At the DD-RSH-CAM level, a Ba-on-Mg substitution in ordered Mg0.125Zn0.875Se (space group No. 216) (alloy with ordered site occupancies) shows a minimum Ba–Se interatomic distance in charge state +2 of 2.98 Å, a Ba dopant offset from the lattice site at q = +2 of 1.65 Å, a minimum Ba–Se interatomic distance in charge state +1 of 2.91 Å, a Ba dopant offset from the lattice site at q = +1 of 0.90 Å, a minimum Ba–Se interatomic distance in charge state 0 of 2.92 Å and a Ba dopant offset from the lattice site at q = 0 of 0.84 Å.